TiRuZn (I4mm) / DFT-r2SCAN / field gradient Vzz (Ti) 0.82 ×10²¹ V/m² / field gradient's asymmetry (Ti) 0.00 / quadrupole coupling size (Ti) 4.87 MHz / highest NQR line (Ti) 1.04 MHz / field gradient Vzz (Ru) -14.1 ×10²¹ V/m² / field gradient's asymmetry (Ru) 0.00
Zn<sub>2</sub>Pd<sub>3</sub>Si (Cmmm, #65) / DFT-r2SCAN / field gradient Vzz (Si) 0.41 ×10²¹ V/m² / field gradient's asymmetry (Si) 0.95
C<sub>12</sub>H<sub>12</sub>N<sub>2</sub>O<sub>8</sub>S (P-1, #2) / r2SCAN+rVV10 / field gradient Vzz (S) -2.06 ×10²¹ V/m² / field gradient's asymmetry (S) 0.68 / quadrupole coupling size (S) 3.46 MHz / highest NQR line (S) 1.86 MHz
Sc2ZrAlN (P4/mmm) / DFT-r2SCAN / field gradient Vzz (Sc) -7.44 ×10²¹ V/m² / field gradient's asymmetry (Sc) 0.37 / quadrupole coupling size (Sc) 39.6 MHz / highest NQR line (Sc) 8.36 MHz / field gradient Vzz (Zr) -17.5 ×10²¹ V/m² / field gradient's asymmetry (Zr) 0.00
InRh<sub>4</sub>Nb<sub>3</sub> (Pmma, #51) / DFT-r2SCAN / field gradient Vzz (In) 2.87 ×10²¹ V/m² / field gradient's asymmetry (In) 0.29 / quadrupole coupling size (In) 53.6 MHz / highest NQR line (In) 8.88 MHz
RbBaNpO4 (I4mm) / r2SCAN+U / field gradient Vzz (Rb) -2.70 ×10²¹ V/m² / field gradient's asymmetry (Rb) 0.03 / quadrupole coupling size (Rb) 8.71 MHz / highest NQR line (Rb) 4.35 MHz / field gradient Vzz (Ba) -7.81 ×10²¹ V/m² / field gradient's asymmetry (Ba) 0.02
ScBe<sub>2</sub>KF<sub>8</sub> (C2/m, #12) / DFT-r2SCAN / field gradient Vzz (K) -1.91 ×10²¹ V/m² / field gradient's asymmetry (K) 0.01 / quadrupole coupling size (K) 2.79 MHz / highest NQR line (K) 1.39 MHz / field gradient Vzz (Be) -0.45 ×10²¹ V/m² / field gradient's asymmetry (Be) 0.08
AlZnON (Pca2<sub>1</sub>, #29) / DFT-r2SCAN / field gradient Vzz (Zn) 19.8 ×10²¹ V/m² / field gradient's asymmetry (Zn) 0.08 / quadrupole coupling size (Zn) 58.3 MHz / highest NQR line (Zn) 17.5 MHz / field gradient Vzz (Al) -3.88 ×10²¹ V/m² / field gradient's asymmetry (Al) 0.26
SrB<sub>4</sub>S<sub>7</sub> (Pmn2<sub>1</sub>, #31) / DFT-r2SCAN / field gradient Vzz (Sr) 1.52 ×10²¹ V/m² / field gradient's asymmetry (Sr) 0.17 / quadrupole coupling size (Sr) 11.2 MHz / highest NQR line (Sr) 1.87 MHz
Sn<sub>4</sub>Au<sub>3</sub>AgSr<sub>2</sub> (P-4m2, #115) / DFT-r2SCAN / field gradient Vzz (Sr) 2.12 ×10²¹ V/m² / field gradient's asymmetry (Sr) 0.01 / quadrupole coupling size (Sr) 15.6 MHz / highest NQR line (Sr) 2.61 MHz / field gradient Vzz (Ag) -2.32 ×10²¹ V/m² / field gradient's asymmetry (Ag) 0.00
InBiSrBaO<sub>6</sub> (P4<sub>2</sub>/nnm, #134) / DFT-r2SCAN / field gradient Vzz (Ba) -13.4 ×10²¹ V/m² / field gradient's asymmetry (Ba) 0.50 / quadrupole coupling size (Ba) 76.3 MHz / highest NQR line (Ba) 39.7 MHz / field gradient Vzz (Bi) 1.07 ×10²¹ V/m² / field gradient's asymmetry (Bi) 0.79
GaAgPd<sub>2</sub>Sc<sub>4</sub> (R-3m, #166) / DFT-r2SCAN / field gradient Vzz (Pd) -0.68 ×10²¹ V/m² / field gradient's asymmetry (Pd) 0.00 / quadrupole coupling size (Pd) 10.8 MHz / highest NQR line (Pd) 3.25 MHz / field gradient Vzz (Ag) -1.38 ×10²¹ V/m² / field gradient's asymmetry (Ag) 0.00
AlIn<sub>2</sub>MgBa (I-4m2, #119) / DFT-r2SCAN / field gradient Vzz (Ba) 4.08 ×10²¹ V/m² / field gradient's asymmetry (Ba) 0.00 / quadrupole coupling size (Ba) 23.3 MHz / highest NQR line (Ba) 11.6 MHz / field gradient Vzz (Mg) -1.20 ×10²¹ V/m² / field gradient's asymmetry (Mg) 0.00
CsB9H14 (P-1) / DFT-r2SCAN / field gradient Vzz (Cs) 2.80 ×10²¹ V/m² / field gradient's asymmetry (Cs) 0.25 / quadrupole coupling size (Cs) 0.232 MHz / highest NQR line (Cs) 0.049 MHz
VTi<sub>10</sub>Sb<sub>5</sub> (I422, #97) / DFT-r2SCAN / field gradient Vzz (V) 1.97 ×10²¹ V/m² / field gradient's asymmetry (V) 0.01 / quadrupole coupling size (V) 2.48 MHz / highest NQR line (V) 0.531 MHz
Cu2Th3S7 (P63) / DFT-r2SCAN / field gradient Vzz (Th) 22.4 ×10²¹ V/m² / field gradient's asymmetry (Th) 0.62 / quadrupole coupling size (Th) 1684 MHz / highest NQR line (Th) 474 MHz
Ga<sub>2</sub>Ni<sub>8</sub>Si (C2/m, #12) / DFT-r2SCAN / field gradient Vzz (Ga) -3.26 ×10²¹ V/m² / field gradient's asymmetry (Ga) 0.64 / quadrupole coupling size (Ga) 13.5 MHz / highest NQR line (Ga) 7.20 MHz / field gradient Vzz (Si) -1.41 ×10²¹ V/m² / field gradient's asymmetry (Si) 0.48
Ru<sub>3</sub>HfB (Pm-3m, #221) / DFT-r2SCAN / field gradient Vzz (Hf) 0.00 ×10²¹ V/m² / field gradient Vzz (Ru) -9.00 ×10²¹ V/m² / field gradient's asymmetry (Ru) 0.00 / quadrupole coupling size (Ru) 100 MHz / highest NQR line (Ru) 30.0 MHz / field gradient Vzz (B) 0.00 ×10²¹ V/m²
Ti<sub>2</sub>Li<sub>3</sub>Na<sub>5</sub>S<sub>8</sub> (C2/c, #15) / DFT-r2SCAN / field gradient Vzz (Ti) -1.04 ×10²¹ V/m² / field gradient's asymmetry (Ti) 0.68 / quadrupole coupling size (Ti) 6.21 MHz / highest NQR line (Ti) 1.27 MHz
PtCaSr<sub>2</sub>O<sub>6</sub> (P2<sub>1</sub>/c, #14) / DFT-r2SCAN / field gradient Vzz (Sr) -4.16 ×10²¹ V/m² / field gradient's asymmetry (Sr) 0.39 / quadrupole coupling size (Sr) 30.7 MHz / highest NQR line (Sr) 5.05 MHz / field gradient Vzz (Ca) -0.39 ×10²¹ V/m² / field gradient's asymmetry (Ca) 0.83
SmNi₂P₂ (I4/mmm, #139) / DFT-r2SCAN / field gradient Vzz (Ni) 1.40 ×10²¹ V/m² / field gradient's asymmetry (Ni) 0.00 / quadrupole coupling size (Ni) 5.48 MHz / highest NQR line (Ni) 2.74 MHz / field gradient Vzz (P) 6.85 ×10²¹ V/m² / field gradient's asymmetry (P) 0.00
Rb2Na4P6O18·6H2O (P-1) / DFT-r2SCAN / field gradient Vzz (Rb) 4.16 ×10²¹ V/m² / field gradient's asymmetry (Rb) 0.12 / quadrupole coupling size (Rb) 13.4 MHz / highest NQR line (Rb) 6.73 MHz
Co<sub>4</sub>CrHf (F-43m, #216) / DFT-r2SCAN / field gradient Vzz (Hf) 0.00 ×10²¹ V/m² / field gradient Vzz (Cr) 0.00 ×10²¹ V/m² / field gradient Vzz (Co) -1.83 ×10²¹ V/m² / field gradient's asymmetry (Co) 0.00 / quadrupole coupling size (Co) 18.6 MHz / highest NQR line (Co) 3.98 MHz
Ba<sub>2</sub>GeSi<sub>3</sub>O<sub>10</sub> (P2<sub>1</sub>, #4) / DFT-r2SCAN / field gradient Vzz (Ge) -10.2 ×10²¹ V/m² / field gradient's asymmetry (Ge) 0.09 / quadrupole coupling size (Ge) 48.5 MHz / highest NQR line (Ge) 8.08 MHz